At the PBEsol (partly with r2SCAN force constants) + T-matrix and Boltzmann transport level, I_C in 3C-silicon carbide in F-43m, cubic (charge +1, no free-carrier scattering) (remark: the same calculation in r2SCAN missed its lab check on dopants that give free carriers; the defect's scattering is probably a little low; may not be converged in the phonon mesh; rough, as it's largely extrapolated to long waves; from a small supercell, whose images affect the defect strongly) shows a phonon heat conductivity for 1 × 10²¹ defects per cubic centimeter at 300 K of 48.6 W m-1 K-1.

At the r2SCAN + T-matrix and Boltzmann transport level, Cr_Zn in zinc oxide (charge +1, 3 unpaired electrons, no free-carrier scattering, 1e20 defects/cm³, averaged over directions) (remark: this method missed its lab check on dopants that give free carriers; the defect's scattering is probably a little low; leaves out scattering by the defect's spin or reorientation) shows a phonon thermal conductivity at 300 K with defect-induced force-constant changes but no mass difference of 34.2 W m-1 K-1.